Calculated properties

r2SCAN gives Ni6GeTe2 [I4mm] a formation energy of -0.17 eV per atom.
r2SCAN predicts that ordered Sn0.25Si0.25Ge0.5 [Pmc21] has a formation energy of 0.07 eV per atom.
SevenNet-l3i5 (machine-learned potential) gives ZrTi5Ge3 [Amm2] a formation energy of -0.59 eV per atom.
LDA predicts that PNF2 [Cmc21] has a formation energy of -1.99 eV per atom.
PET-OMAD-S (machine-learned potential) predicts that IrRhAu4Zn10 [Cmmm] has a formation energy of -0.24 eV per atom.
HSE06 predicts that ordered Mg0.2Cd0.4Hg0.4S [Imm2] has a formation energy of -0.73 eV per atom.
HSE06 predicts that Ga2Ti2O7 [P21/c] has a formation energy of -2.57 eV per atom.
HSE06 predicts that hexagonal Be3N2 has a formation energy of -1.12 eV per atom. Experimentally, it has a formation enthalpy of -136.5 kcal/mol (β, hexagonal, 298 K).
r2SCAN+rVV10 predicts that BaLaNO [R3m] has a formation energy of -2.17 eV per atom.
MACE-MPA-0 (machine-learned potential) predicts that Pd2Te3 [R-3] has a formation energy of -0.36 eV per atom.
r2SCAN+D4 gives ordered In1.5Ga0.5NAs [Cm] (remark: doubtful: it includes the strain energy of another functional's geometry) a formation energy of -0.17 eV per atom.
PET-OMAD-S (machine-learned potential) gives Ba2As [I4/mmm] a formation energy of -0.84 eV per atom.
r2SCAN+rVV10+SOC predicts that a sheet of Hf5S7Se3 [Cm] (1 layer) (remark: doubtful: it includes the strain energy of another functional's geometry) has a formation energy of -1.71 eV per atom.
r2SCAN gives HfTaGe [Pnma] a formation energy of -0.64 eV per atom.
SCAN+rVV10 gives CaLaS2 [P4/mmm] (remark: doubtful: it includes the strain energy of another functional's geometry) a formation energy of -2.45 eV per atom.
SevenNet-0 (machine-learned potential) gives MgIn5O8 [F-43m] a formation energy of -1.69 eV per atom.
optPBE-vdW gives Hf4Pd2Ag3Au3 [I4mm] a formation energy of -0.48 eV per atom.
PET-MAD-S 1.6 (machine-learned potential) predicts that La3RhSe2 [I4/mmm] has a formation energy of -1.78 eV per atom.
r2SCAN gives La2PtPd [R-3m] a formation energy of -1.02 eV per atom.
PET-MAD-S 1.6 (machine-learned potential) gives ordered HfTe1.25S0.75 [Cm] (remark: doubtful: it includes the strain energy of another functional's geometry) a formation energy of -1.30 eV per atom.
PBEsol predicts that Ni3PdPt4Sn4 [Cm] has a formation energy of -0.31 eV per atom.
PBEsol predicts that ordered ZnSe0.375Te0.625 [Cm] has a formation energy of -0.47 eV per atom.
HSE06 gives SrPtAgGa2 [P4/nmm] (remark: doubtful: it includes the strain energy of another functional's geometry) a formation energy of -0.65 eV per atom.
PET-OMat-S (machine-learned potential) gives ordered LiAl0.5Ga0.5Te1.25Se0.75 [P1] a formation energy of -0.80 eV per atom.